InAgGeSe<sub>4</sub> (I-4), V<sub>Se</sub><sup>0</sup>; HSE06; change in total cell magnetization due to one vacancy: 0.00 μB
ZnPtGe (F-43m), V<sub>Zn</sub><sup>0</sup>; r2SCAN; change in total cell magnetization due to one vacancy: 0.00 μB